First-principles data

compound & case & functional & remark & result \\
\hline
CH adsorbed on Ni(111) & 0.85 nm² cell & optB88-vdW//rev-vdW-DF2 & not checked against measurements & average formation energy per adsorbed species at 14.2 per square nanometre, relative to CH$_4$ and H$_2$ in the gas phase 1.52 eV; average formation energy per adsorbed species at 15.3 per square nanometre, relative to CH$_4$ and H$_2$ in the gas phase 1.61 eV; average formation energy per adsorbed species at 16.5 per square nanometre, relative to CH$_4$ and H$_2$ in the gas phase 1.71 eV; average formation energy per adsorbed species at 18.9 per square nanometre, relative to CH$_4$ and H$_2$ in the gas phase 1.89 eV \\
Si-terminated tetragonal MoSi$_2$(112) with an adlayer of P atoms & 1.24 nm² cell & optB88-vdW//rev-vdW-DF2 & not checked against measurements; the surface itself rearranges; lies above a mixture of thinner and denser layers in rev-vdW-DF2; may be far too high, as forms that rebuild the surface were set aside & average formation energy per adsorbed species at 12.1 per square nanometre, relative to PH$_3$ and H$_2$ in the gas phase -0.36 eV \\
CH$_3$O* on Si-terminated PtSi(011) (axis setting b < a < c) & 1.58 nm² cell & r2SCAN+rVV10//rev-vdW-DF2 & not checked against measurements; the surface itself rearranges; may be far too high, as forms that rebuild the surface were set aside & average formation energy ΔE$_{form}$ per adsorbed species at 7.6 adsorbates/nm², with gaseous CH$_4$, H$_2$O and H$_2$ as references -0.11 eV; average formation energy ΔE$_{form}$ per adsorbed species at 10.1 adsorbates/nm², with gaseous CH$_4$, H$_2$O and H$_2$ as references 0.29 eV; average formation energy ΔE$_{form}$ per adsorbed species at 10.8 adsorbates/nm², with gaseous CH$_4$, H$_2$O and H$_2$ as references 0.46 eV \\
P adatom layer on the Al-terminated (001) face of the θ phase, CuAl$_2$ & 1.46 nm² cell & RPBE//rev-vdW-DF2 & not checked against measurements; the surface itself rearranges; at best metastable in rev-vdW-DF2; may be far too high, as forms that rebuild the surface were set aside & average formation energy per adsorbed species at 14.4 per square nanometre, relative to PH$_3$ and H$_2$ in the gas phase -0.03 eV \\